First-principles data

[r2SCAN+rVV10] P4/nmm BaZrN2(001) on I-42m Cu2CdGeSe4(001): work of separation = 1.10 J/m^2, minimum interfacial distance = 1.90 Å, interface dipole Δ = -2.24 eV
[r2SCAN+rVV10] TiGe₂ (001)/WC (112̄0) interface: work of separation = 3.94 J/m^2, minimum interfacial distance = 2.12 Å, Φ(film) − Φ(substrate) = -0.676 eV
[r2SCAN+rVV10] Fd-3m Si(110) on I-42d AgInTe2(110): work of separation = 1.35 J/m^2, minimum interfacial distance = 2.47 Å, interface dipole Δ = 0.395 eV
[r2SCAN+rVV10] Rh₂O₃ (100)/SrWO₄ (001) interface: work of separation = 1.92 J/m^2, minimum interfacial distance = 2.04 Å, interface dipole Δ = 0.415 eV
[r2SCAN+rVV10] K₂S₃ (100)/cubic GeTe (110) interface, lattice match 2: work of separation = 0.484 J/m^2, minimum interfacial distance = 2.54 Å, interface dipole Δ = -0.956 eV
[r2SCAN+rVV10] ZnO (101̄0)/SnO₂ (110) interface: work of separation = 1.40 J/m^2, minimum interfacial distance = 1.87 Å, interface dipole Δ = -1.29 eV
[r2SCAN+rVV10] SrTiN₂ (001)/CsHgF₃ (110) interface: work of separation = 1.23 J/m^2, minimum interfacial distance = 2.32 Å, interface dipole Δ = -2.53 eV
[r2SCAN+rVV10] ZrW₂ (100)/TiP₂S₆ (100) interface (remark: this method failed a lab check: work of separation): work of separation = 3.90 J/m^2
[r2SCAN+rVV10] rhombohedral Ga₂O₃ (0001)/MgO₂H₂ (0001) interface: work of separation = 1.12 J/m^2, minimum interfacial distance = 1.72 Å, interface dipole Δ = 3.12 eV
[r2SCAN+rVV10] Li₃TaO₄ (010)/BaSnO₃ (100) interface, lattice match 2: work of separation = 1.99 J/m^2, minimum interfacial distance = 2.06 Å, interface dipole Δ = -0.0373 eV
[r2SCAN+rVV10] Fm-3m LaBi(100) on P-6m2 WC(10-10): work of separation = 1.84 J/m^2, minimum interfacial distance = 2.45 Å, Φ(film) − Φ(substrate) = -1.71 eV
[r2SCAN+rVV10] Sr-terminated SrZrO₃ (101) (orthorhombic perovskite type) covered by Zn (0001) (remark: this method failed a lab check: a work of adhesion's change between two substrates): work of separation = 0.910 J/m^2, W_ad (capped at 2γ_metal) = 0.910 J/m^2, Young–Dupré contact angle = 54.8 degrees
[r2SCAN+rVV10] Fd-3m HfMo2(100) on F-43m BeS(100) (remark: this method failed a lab check: work of separation): work of separation = 2.45 J/m^2
[r2SCAN+rVV10] hexagonal NbN (101̄0)/CoGa (110) interface, lattice match 2: work of separation = 2.16 J/m^2, minimum interfacial distance = 1.95 Å, Φ(film) − Φ(substrate) = 0.515 eV
[r2SCAN+rVV10] MgO (100)/Ge (110) interface, lattice match 4: work of separation = 0.247 J/m^2, minimum interfacial distance = 3.07 Å, interface dipole Δ = -0.317 eV
[r2SCAN+rVV10] Au (100)/Mg₂NF (001) interface (remark: this method failed a lab check: work of separation): work of separation = 1.44 J/m^2